Formula  Space group  Functional  Minimum protactinium–oxygen bond distance d_min [Å]  Minimum cerium–oxygen bond distance d_min [Å]
CeO4Pa  I4_1/amd, #141  DFT-r2SCAN  2.32  2.43